Task: estimate the r²SCAN result for an O atom (bonded to 2 Ga and 1 Zn; 3.80 Å from the defect) at interstitial H (charge +1; as a hydroxyl; nearest metals Zn at 2.4 Å, In at 2.6 Å, In at 2.7 Å, In at 2.8 Å and In at 2.8 Å) in a-InGaZnO4 model prepared by cooling at 3 K/ps (remark: such values missed their lab check; a learned potential made the glass; the sign means little, as η is near 1).
Answer: quadrupole coupling C_Q of ¹⁷O 2.60 MHz and field-gradient asymmetry η 0.93